Simulation summary

| Formula | Symmetry | Case | Theory | Remark | Result |
|---|---|---|---|---|---|
| PtF₄ on Pt(111) | - | - | r2SCAN+rVV10//rev-vdW-DF2 | the same calculation in rev-vdW-DF2 missed its lab check | adsorption energy (negative if bound) -3.36 eV; formation energy (against Pt(s), HF(g) and H2(g)) 2.56 eV |
| HfSiO4 | I41/amd | Zn on Hf's site, net spin 2 μB at charge +2 and 1 μB at charge +1 | HISS | the same atoms are lower as another defect | mass-weighted displacement ΔQ between the charge states (+2/+1) 3.35 amu^½ Å; largest displacement of an atom between the charge states (+2/+1) 0.28 Å |
| clean Mo(110) surface | - | band of the symmetric Mo-O stretch of O bonded to C and two Mo (2 modes per cell) at the reacting site after the step Ru(dmbd)(CO)3 → Ru(dmbd)(CO)2* + CO* (dmbd = 2,3-dimethylbutadiene), 1.1 nm² cell | DFT (PBEsol) | such values missed their lab check in r2SCAN+rVV10; the product may have lower forms | harmonic wavenumber (intensity-weighted mean) 373 cm-1 |
| non-crystalline GeS₂ | - | one N2 molecule, at one cell's lowest site, centred 3.79 Å from the nearest atom of the undisturbed glass, closest contact N to S 3.41 Å, at rest | r2SCAN+rVV10 | a learned potential made the glass | harmonic wavenumber of the guest with the glass held still (highest mode) 2490 cm-1; harmonic wavenumber of the guest with the glass held still (2nd highest mode) 100 cm-1; harmonic wavenumber of the guest with the glass held still (3rd highest mode) 80 cm-1; harmonic wavenumber of the guest with the glass held still (4th highest mode) 60 cm-1; harmonic wavenumber of the guest with the glass held still (5th highest mode) 50 cm-1; harmonic wavenumber of the guest with the glass held still (6th highest mode) 40 cm-1 |
| S diffusion along the coincidence interface of Cu(111) with N-terminated WC-type TaN(0001) | - | matched at 4:3 surface cells, rotated by 30°, TaN strained by -0.6% and -0.6% | DFT (PBEsol) | the same calculation in r2SCAN missed its lab check; an idealized interface | migration barrier of the pair of substitutional S and a vacancy on Cu sites (along [-101]) 0.89 eV; migration barrier of the pair of substitutional S and a vacancy on Cu sites (along [1-21]) 0.89 eV |
| antipolar orthorhombic (Pbca) HfO2 with Ca on 6.25% of the cation sites and W on 6.25% of the cation sites | - | stress-free, one quasi-random Hf28Ca2W2O64 cell | r2SCAN+rVV10 | - | effective coordination number of Ca 6.8; mean bond length of Ca 2.295 Å; effective coordination number of Hf 6.7; mean bond length of Hf 2.130 Å; effective coordination number of W 6.6; mean bond length of W 1.983 Å |
| hydroxylated monoclinic HfO2(-111), with 2.3 terminal OH and 2.3 bridging OH per nm² | - | band of the bend of OH bonded to Hf and Ru (the higher in wavenumber of 2 such; one mode per cell) at the reacting site after the step O-H* + Ru(EtCp)(dmpd) → O-Ru(EtCp)* + Hdmpd (dmpd = 2,4-dimethylpentadienyl), 1.3 nm² cell | rev-vdW-DF2 | not checked against measurements; the product may have lower forms | infrared intensity (per cell, field normal to the surface) 20 km/mol |
| diamond (C) | - | substitutional vanadium, charge 0, spin 1/2, about D2d symmetry, nucleus: C with 3 C at 1.50 to 1.51 Å and 1 V at 1.81 Å, 1.81 Å from the atom with the most spin, mean of 4 alike | hybrid DFT (HSE06) | - | isotropic ¹³C hyperfine coupling a -16.9 MHz; axial ¹³C hyperfine coupling b (A∥ = a + 2b) -0.62 MHz; net spin on the atom (in its Voronoi cell) -0.005 electrons; net s spin on the atom (in its PAW sphere) -0.003 electrons; net p spin on the atom (in its PAW sphere) -0.021 electrons |
| amorphous InGaO_x (In/Ga = 1/5) | - | O atom (bonded to 3 Ga at 1.85 to 2.10 Å) (the higher in coupling of 2 such), defect-free, quenched sample 6 | DFT (r2SCAN) | such values missed their lab check; a learned potential made the glass | quadrupole coupling C_Q of ¹⁷O 4.41 MHz; field-gradient asymmetry η 0.46 |
| InAl3As4 | P-43m | interstitial Si, an ordered alloy | DD-RSH-CAM | a charge may not be stable; a lower state may be missing; a further charge may be stable; this method missed its lab check | lowest stable charge -2 e |
| NH₂/NH-terminated β-Si₃N₄(0001) (6.0 NH₂ nm⁻², 6.0 NH nm⁻²) | - | band of the C-C stretch of CH bonded to two C (mixed with the bend of CH bonded to two C; the 2nd highest in wavenumber of 3 such; one mode per cell) at the reacting site after the step N-H* + SiPh(OMe)3 → N-SiPh(OMe)2* + MeOH, 1.5 nm² cell | rev-vdW-DF2 | the product may have lower forms | mean length of the stretching bonds 1.404 Å |
| H₂O* → OH* + H* on Ru(0001) precovered with 1.3 dmbd nm⁻² | - | 1.59 nm² cell, dmbd: 2,3-dimethylbutadiene | RPBE//rev-vdW-DF2 | the clean surface's cell may differ in width | energy of the transition state less that on the clean surface, both relative to the gas -0.11 eV |
| α-cristobalite SiO₂(101) surface with 4.9 single silanol groups per nm² | - | band of the C-C stretch of CH bonded to two C and Ru (the lower in wavenumber of 2 such; one mode per cell) at the reacting site before the step O-Ru(C5H5)* + H2O → O-Ru(OH)* + CpH (earlier: RuCp2 binds at O-H and loses Cp as CpH), 1.6 nm² cell | DFT (PBEsol) | - | mean length of the stretching bonds 1.440 Å |
| reaction 45/13 ZrAl3(s) + Al(CH3CH(CH2)CH3)3(g) → 37/13 Al4C3(s) + 45/13 ZrC(s) + 27/2 H2(g) | - | - | RPBE//rev-vdW-DF2 | this method missed its lab check, putting depositions too far uphill | electronic reaction energy 4.98 eV; reaction free energy with each gas at 1 bar (200 °C) -4.55 eV; reaction free energy with each gas at 1 bar (300 °C) -5.89 eV; reaction free energy with each gas at 1 bar (400 °C) -7.28 eV |
| hydroxylated cubic bixbyite Y₂O₃(111) (3.1 bridging OH/nm²) | - | surface O atom (bonded to 3 Y, and to Hf of the adsorbate; 0.6 Å below the adsorbate-free surface's top heavy atom; one of 3 alike) beside reacted HfCl4 (split into Cl3Hf (on O and Y) and Cl (on Y)), coverage 0.52 per nm² | HSE06 ΔSCF on r2SCAN+rVV10 geometries | its lab check passed, but had no case like this; other products may be lower | core-level O 1s binding energy (from the vacuum level of the adsorbate-free surface, calibrated to one measured line) 533.55 eV; core-level O 1s binding-energy shift (relative to the substrate's own line) 0.75 eV |
| cubic La2O3 | Ia-3 | B on O's site | DD-RSH-CAM | r2SCAN misplaces the host's 4f levels; a charge may not be stable; the host's gap may be too wide | transition level above valence band (-1/-2) 5.72 eV; transition level below conduction band (-1/-2) 0.50 eV; transition level above valence band (-2/-3) 5.73 eV; transition level below conduction band (-2/-3) 0.49 eV |
| amorphous indium gallium zinc oxide with an atomic ratio of In:Ga:Zn = 2:1:2 | - | Ga atom (bonded to 5 O; 3.19 Å from the defect) at interstitial H (charge -1; as a hydroxyl; nearest metals Ga at 2.3 Å, Ga at 2.5 Å, Ga at 2.6 Å, Zn at 2.6 Å and In at 2.6 Å) | HSE06 on r2SCAN geometries | such values missed their lab check; a learned potential made the glass; metals trap two of the electrons, and in HSE06 such forms are almost never as stable as charge +1; includes a lasting rearrangement of the glass | quadrupole coupling C_Q of ⁷¹Ga -16.6 MHz |
| near-interfacial O vacancy in the Al₂O₃/InP(001) heterostructure (In-terminated substrate) | - | 0.1 Å into the amorphous Al2O3 from interface 1, the upper cation-terminated (001) face of InP against Al2O3, total charge +2, reaction: H in the O vacancy + H on a nearby anion → the vacancy + H2 | HISS | one path at one site in one model; the reactants have a lower arrangement; not checked against measurements | forward barrier 2.56 eV; reaction energy (final less initial state) 1.67 eV |
| α-Al₂O₃ | - | zinc–zinc complex (Zn_Al–Zn_Al), charge -1, spin 1/2, about C1 symmetry, nucleus: Zn with 6 O at 1.93 to 2.16 Å, part of the defect, 1.96 Å from the atom with the most spin | r2SCAN on HSE06 geometries | HSE06, which gave the structure, may spread the hole too far; the isotropic part lacks core polarization | isotropic ⁶⁷Zn hyperfine coupling a -26.6 MHz; axial ⁶⁷Zn hyperfine coupling b (A∥ = a + 2b) 9.14 MHz |
| the gas-phase protolysis AlF3 + (CH3)3CNH2 → Al((CH3)3CNH)F2 + HF | - | - | CCSD(T)//ωB97X-D3(BJ) | - | reaction enthalpy at 298 K 79.6 kJ/mol |
| an extra Ni atom in amorphous ZrSiO4 | - | mean over cells' lowest sites | DD-PBE0 on r2SCAN geometries | not checked against measurements; a learned potential made the glass; charge or spin leaves the guest in some cells; an electronic state is unsure; this method may prefer other sites | transition level above valence band (+3/+2) 0.99 eV |
| cubic Sc2O3 | Ia-3 | Al on Sc's site, on the Sc site with 6 O neighbours at a mean 2.12 Å, net spin 0 μB at charge 0 and 1 μB at charge -1 | hybrid DFT (HSE06) | such energies were too low in their lab check | vertical photoionization energy (electron release from charge -1) 1.41 eV; vertical emission energy if radiative (hole capture at charge -1) 4.30 eV |
| amorphous indium gallium zinc oxide with an atomic ratio of In:Ga:Zn = 1:4:1 | - | O atom (bonded to 1 In and 3 Ga; 2.87 Å from the defect) at an O vacancy holding one H (charge -1; as H on metal; the missing O was bonded to 3 Ga and 1 Zn; nearest metals Ga at 1.5 Å, Ga at 1.8 Å, Zn at 2.2 Å, Ga at 2.4 Å and Zn at 3.4 Å) | DFT (r2SCAN) | not checked against measurements; a learned potential made the glass; it may ionize in a larger cell; metals trap two of the electrons, and in HSE06 such forms are almost never as stable as charge +1; without the cell's charged background, about 0.2 eV higher per unit of positive charge; with the core hole its sign may differ | initial-state O 1s binding-energy shift (relative to its element's mean in the defect-free film) -0.31 eV; initial-state O 1s binding-energy shift (relative to the same atom without the defect) -0.20 eV |
| hydroxylated β-Ga2O3(010), with 5.8 terminal OH and 5.8 bridging OH per nm² | - | O atom (in HO2; bonded to H and O) of the adsorbed product of the step OH* + H2O2 → OOH* + H2O, coverage 0.73 per nm² | PBEsol ΔSCF on r2SCAN+rVV10 geometries | its lab check passed, but had no case like this; the product may have lower forms; less sure, as electrons probably drifted into a level that the hole pulls down | core-level O 1s binding energy (from the vacuum level of the adsorbate-free surface, calibrated to one measured line) 538.73 eV; core-level O 1s binding-energy shift (relative to the substrate's own line) 2.96 eV |
| HfF₄ surface with (1̄11) orientation | - | reaction Hf(NMe2)2* + 2 F* → Hf vacancy + HfF2(NMe2)2(g) at a top Hf atom (originally bonded to 6 F), 1.78 nm² cell | ωB97M-V//r2SCAN+rVV10 | not checked against measurements; a state may be metastable | desorption energy of the etch product 3.55 eV |
| rhombohedral MoS₂ | - | silver substitutional on molybdenum (Ag_Mo) | DD-RSH-CAM | - | zero phonon line (electron capture at charge 0) 0.92 eV; relaxation energy (electron capture at charge 0) 0.03 eV; emission peak if radiative (electron capture at charge 0) 0.89 eV; emission width at 300 K (electron capture at charge 0) 0.09 eV |
| antipolar orthorhombic (Pbca) ZrO2 with Gd on 12.5% of the cation sites and compensating vacancies on 3.12% of the O sites | - | clamped to the polar phase's (001) plane at 0% biaxial strain, in its own lowest orientation, one quasi-random Zr28Gd4O62 cell | DFT (LDA) | not checked against measurements; a more distorted form of the stress-free polar phase is lower | energy relative to the polar Pca21 film -17.0 meV per formula unit |
| NbSi₂ | P6₂22 | isolated [101̄0] wire in vacuum, 0.82 nm in diameter,, 30 atoms per repeat, as Nb10Si20 | DFT (r2SCAN) | magnetic here, unlike the bulk, perhaps spuriously | mean change in bond length on relaxing from the ideal cut -1.8 %; largest distance between nuclei across the wire 7.0 Å |
| TaAl₃ | I4/mmm | D022 structure, in shear on (110) along [1-10], other stresses relaxed | DFT (r2SCAN) | past the first instability in r2SCAN | strain normal to the plane (at 17.5% shear strain) -0.4 %; strain normal to the plane (at 18.8% shear strain) -0.5 %; strain normal to the plane (at 21% shear strain) -0.7 %; strain normal to the plane (at 24.5% shear strain) -1.4 % |
| P42/nmc tetragonal Hf₀.₅Zr₀.₅O₂ containing 6.25% strontium and 6.25% tungsten on the metal sites | - | stress-free, one quasi-random Hf14Zr14Sr2W2O64 cell | hybrid DFT (HSE06) | not checked against measurements; the tetragonal cell is distorted, and is tetragonal only on average | shortest edge of the pseudocubic cell 5.089 Å; middle edge of the pseudocubic cell 5.115 Å; longest edge of the pseudocubic cell 5.338 Å |
| zinc blende SiGe | F4̄3m | gallium–vacancy complex (Ga_Si–V_Si), an ordered alloy, charge 0, spin 1/2, about C1 symmetry, nucleus: Si with 4 Ge at 2.39 to 2.41 Å, 2.4 Å from the atom with the most spin | PBEsol on HSE06 geometries | the isotropic part lacks core polarization | isotropic ²⁹Si hyperfine coupling a -8.56 MHz; axial ²⁹Si hyperfine coupling b (A∥ = a + 2b) -3.45 MHz |
| an extra Ag atom in amorphous LaAlO3 | - | charge -1, mean over cells' lowest sites | DFT (r2SCAN) | this method missed its lab check; a learned potential made the glass | distance from Ag to its nearest atom 2.42 Å |